compound, space group, system, theory, remark, result
InAl3As4, Amm2, -0.5% biaxial strain in the (010) plane, PBEsol, -, E(ε) − E(0) 0.523 meV per atom; average in-plane stress (tensile positive) -0.680 GPa
ceria (CeO2), Fm-3m, -0.5% biaxial strain in the (001) plane, PBE+D3, -, E(ε) − E(0) 0.908 meV per atom; average in-plane stress (tensile positive) -1.945 GPa
LiFeN, P63mc, +1.5% strain applied along the [0001] axis, PBEsol, -, E(ε) − E(0) 0.549 meV per atom; uniaxial tensile stress (negative in compression) 1.395 GPa
Co3Ni2Si10, R-3m, (11-20)-plane biaxial strain: -2.4%, MACE-MPA-0 (machine-learned potential), -, E(ε) − E(0) 15.86 meV per atom; average in-plane stress (tensile positive) -8.411 GPa
CdZn3S4, P3m1, +3% biaxial strain in the (0001) plane, Stillinger-Weber (force field), -, E(ε) − E(0) 17.25 meV per atom; average in-plane stress (tensile positive) 4.395 GPa
Ru2Ir2Cu3Al7, P4mm, +2.4% biaxial strain in the (100) plane, PBE, doubtful, E(ε) − E(0) 12.54 meV per atom
sphalerite zinc telluride, -, (001)-plane biaxial strain: -0.8%, PBE+D3(BJ), -, E(ε) − E(0) 0.968 meV per atom; average in-plane stress (tensile positive) -0.451 GPa
Al7Te10, R32, (10-10)-plane biaxial strain: -0.5%, PET-OMat-S (machine-learned potential), -, E(ε) − E(0) 0.214 meV per atom; average in-plane stress (tensile positive) -0.209 GPa
Ag3AuIn4N4I4, C2, "ε = +2.4% along [010], all other strain components zero", PET-OMat-S (machine-learned potential), -, E(ε) − E(0) 2.346 meV per atom; uniaxial tensile stress (negative in compression) 1.226 GPa
Ge9Si, R3m, "-1.5% equibiaxial strain in (0001), other strain components zero", GFN1-xTB (tight binding), -, E(ε) − E(0) 5.982 meV per atom; average in-plane stress (tensile positive) -2.747 GPa
Hf2N, P42/mnm, "+2% biaxial strain in the (001) plane, other dimensions held", PET-OMat-S (machine-learned potential), -, E(ε) − E(0) 15.77 meV per atom; average in-plane stress (tensile positive) 7.771 GPa
SnSi5C6, R3, -0.75% strain applied along the [1-100] axis, PBE, -, E(ε) − E(0) 0.879 meV per atom; uniaxial tensile stress (negative in compression) -3.108 GPa
CdHgS2, P3m1, -1% strain applied along the [0001] axis, Stillinger-Weber (force field), -, E(ε) − E(0) 0.741 meV per atom; uniaxial tensile stress (negative in compression) -0.947 GPa
orthorhombic perovskite barium titanate, -, (001)-plane biaxial strain: -1.6%, rigid-ion Morse (force field), doubtful, E(ε) − E(0) 7.382 meV per atom; average in-plane stress (tensile positive) -5.919 GPa
vanadium(III) oxybromide, -, "isolated sheet, uniaxial strain ε_xx = +1%, x ∥ shortest lattice vector", CHGNet 0.3.0 (machine-learned potential), -, E(ε) − E(0) 0.341 meV per atom; uniaxial stress as force per unit width (positive for tension) 0.515 N/m
WMo3S4Se4, P3m1, under +3.6% shear between [11-20] and [1-100], PET-OMAD-S+D3(BJ) (machine-learned potential), -, E(ε) − E(0) 5.688 meV per atom; stress in shear 2.954 GPa
Ni2Cu3, I4/mmm, "+3% uniaxial strain along [110], other dimensions held", PET-OMAD-S (machine-learned potential), -, E(ε) − E(0) 6.299 meV per atom; uniaxial tensile stress (negative in compression) 6.070 GPa
CdCl2, R-3m, "+2% biaxial strain in the (0001) plane, other dimensions held", r2SCAN+D3(BJ)-ATM, -, E(ε) − E(0) 4.837 meV per atom; average in-plane stress (tensile positive) 1.489 GPa
Sr2PdO3, Immm, "+2% uniaxial strain along [001], other dimensions held", r²SCAN, -, E(ε) − E(0) 4.314 meV per atom; uniaxial tensile stress (negative in compression) 4.660 GPa
ScInGa2O6, R3, (0001)-plane biaxial strain: -0.75%, SevenNet-0+D3(BJ) (machine-learned potential), -, E(ε) − E(0) 1.315 meV per atom; average in-plane stress (tensile positive) -2.549 GPa
CsKO, F-43m, (111)-plane biaxial strain: +1.6%, MACE-MPA-0 (machine-learned potential), -, E(ε) − E(0) -0.482 meV per atom; average in-plane stress (tensile positive) -0.088 GPa
empressite (AgTe), -, (001)-plane biaxial strain: -3.6%, PET-OMAD-S+D3(BJ) (machine-learned potential), doubtful: it relaxed to a cell whose proportions differ from the given one's by over 8%, E(ε) − E(0) 16.62 meV per atom; average in-plane stress (tensile positive) -3.084 GPa
TiNb2TaO8, Pm, (010)-plane biaxial strain: +1.2%, SevenNet-0 (machine-learned potential), -, E(ε) − E(0) 3.082 meV per atom; average in-plane stress (tensile positive) 3.477 GPa
WMoN2, Imm2, -0.5% strain applied along the [010] axis, MACE-MPA-0 (machine-learned potential), -, E(ε) − E(0) 0.657 meV per atom; uniaxial tensile stress (negative in compression) -4.255 GPa